Within r²SCAN+D4, AsF3 (P213) is found to have a ΔH_f of -2.25 eV/atom.